Calculated properties

According to rVV10, WTa₃S₂Se₆ (P3m1, no. 156) has a volumetric mass density of 8.014 g/cm³, an avg. NN distance rNN of 2.575 Å, a lattice parameter along the a axis of 3.426 Å, a length of lattice vector c of 25.79 Å and a ⟨dNN⟩ (Ta site, 6-fold coordination) of 2.601 Å.